DFT results

We ran GGA-PBEsol on ordered LiMg₀.₂₅Zn₀.₇₅As (#215) (remark: doubtful) and found that its static dielectric constant is 17.0. When SrPb₃F₈ (#221) is calculated with GGA-PBEsol, the static dielectric constant is 21.7. We ran GGA-PBEsol on Na₃AgBr₄ (#221) and found that its static dielectric constant is 9.9. We ran GGA-PBEsol on ScInN2 (P-4m2) and found that its static dielectric constant is 12.3. When YGaN2 (P-4m2) is calculated with GGA-PBEsol, the static dielectric constant is 13.4. We ran GGA-PBEsol on Ca₃Ga₃Sn₂GeH₃ (#146) (remark: doubtful) and found that its static dielectric constant is 26.6. Experiment gives CaS (Fm-3m) at ambient pressure a static permittivity of 9.3. We ran LDA on rock-salt CaS (at p = 4 GPa) and found that its static dielectric constant is 10.7. We ran PBE+D3(BJ) on ordered AlAs₀.₅Sb₀.₅ (#115) (remark: doubtful) and found that its static dielectric constant is 12.6. When ScGaAl2N4 (P4mm) is calculated with GGA-PBEsol (remark: doubtful), the static dielectric constant is 43.3. We ran GGA-PBEsol on ordered AlP₀.₇₅As₀.₂₅ (#160) and found that its static dielectric constant is 10.8. Measurements on Cu2O (cuprite, Pn-3m) at ambient pressure find a static permittivity of 7.6 (298 K). When cuprite Cu₂O (at p = 5 GPa) is calculated with GGA-PBEsol (remark: doubtful), the static dielectric constant is 11.5. We ran GGA-PBEsol on Al₃P₂As (#156) and found that its static dielectric constant is 10.9. When Mg₄H₃F₅ (#44) is calculated with GGA-PBEsol, the static dielectric constant is 6.8. When GaBP₂ (#156) is calculated with GGA-PBEsol (remark: doubtful), the static dielectric constant is 11.2. When HfNiGe (F-43m) is calculated with GGA-PBEsol (remark: doubtful), the static dielectric constant is 24.0. When half-Heusler TiNiSi is calculated with GGA-PBEsol (remark: doubtful), the static dielectric constant is 27.5. When ordered K₀.₅Na₁.₅O (#224) is calculated with GGA-PBEsol, the static dielectric constant is 11.0. When Zn2SSe (P-4m2) (+1.5% biaxial strain in the (001) plane) is calculated with GGA-PBEsol, the static dielectric constant is 9.8. When Pb₃CdTe₄ (#166) is calculated with GGA-PBEsol (remark: doubtful), the static dielectric constant is 121.6. When Mg₂TiSiO₆ (#146) is calculated with LDA, the static dielectric constant is 13.4. As measured, LiI (Fm-3m) has a static permittivity of 16.85. When NaCl-type LiI is calculated with GGA-PBEsol, the static dielectric constant is 13.7. When Cs3RbH4 (Pm-3m) is calculated with GGA-PBEsol, the static dielectric constant is 11.2. We ran GGA-PBEsol on InBN₂ (#115) (remark: doubtful) and found that its static dielectric constant is 17.8. When K2MgZnF6 (Fm-3m) is calculated with LDA, the static dielectric constant is 7.7. When ordered Mg₀.₅Zn₀.₅Se (#166) is calculated with GGA-PBEsol (remark: doubtful), the static dielectric constant is 35.1. We ran GGA-PBEsol on ordered Rb₀.₂₅K₀.₇₅H (#221) and found that its static dielectric constant is 8.5. When ordered AlP₀.₅As₀.₅ (#122) is calculated with GGA-PBEsol, the static dielectric constant is 11.0. When Lu₂VPO₈ (#119) is calculated with GGA-PBEsol, the static dielectric constant is 10.5. When B₆Sb₅As (#8) is calculated with GGA-PBEsol, the static dielectric constant is 11.8. When HgBe₂S₃ (#156) is calculated with GGA-PBEsol (remark: doubtful), the static dielectric constant is 12.2. When CaCP₂ (#166) is calculated with GGA-PBEsol (remark: doubtful), the static dielectric constant is 17.7. When Ba2PI (R-3m) is calculated with GGA-PBEsol (remark: doubtful), the static dielectric constant is 13.8.